At the r2SCAN+rVV10 level, cubic Al3Mn5 in Im-3m shows a formation energy per atom of -0.21 eV per atom.

At the DFT-LDA level, orthorhombic BrClF2PdRb2 in Amm2 (remark: doubtful) shows a directionally averaged hole effective mass (harmonic mean) of 1.420 m_e.

According to PET-OMAD-S (machine-learned potential), monoclinic Ga4HfMo2Ti5 in C2/m (under biaxial strain of +0.8% in the (001) plane) (remark: without LO-TO splitting) has a highest-frequency Γ mode without LO–TO splitting of 295 cm-1.

According to SevenNet-0 (machine-learned potential), orthorhombic HfSn4V4Zr3 in Amm2 (remark: doubtful: it relaxed to a cell whose proportions differ from the given one's by over 8%) has an average volume per atom of 20.4 Å^3/atom.

According to SOGGA11, orthorhombic Mg3SSe2 in Immm (under biaxial strain of -2% in the (001) plane) has an average volume per atom of 18.9 Å^3/atom.

According to PET-OMAD-S (machine-learned potential), half-Heusler HfCoBi in F-43m has an average volume per atom of 19.1 Å^3/atom.

According to GGA-PBEsol, tetragonal ZnZr in P4/mmm has an electronic density of states near the Fermi level (within about 0.2 eV) of 0.284 states/eV per atom.

According to HSE, rhombohedral Br2Pb2Te in R-3m has a theoretical minimum vertical band gap of 2.278 eV.

At the GW (G0W0 from r2SCAN) level, Zn2GeSiN4 in I-42m shows a theoretical VBM–CBM gap of 3.34 eV.

At the GGA-PBEsol level, Pd4GeSi in P4/mmm (remark: without LO-TO splitting) shows a highest-frequency Γ mode without LO–TO splitting of 368 cm-1.

According to PET-OMat-S (machine-learned potential), cubic Ga2NSc6 in Fm-3m has a lowest zone-center optical phonon frequency (negative if imaginary) of 77.09 cm-1.

According to GW (G0W0 from HSE06), monoclinic AgCdGaSe3 in Cm has a theoretical VBM–CBM gap of 1.01 eV.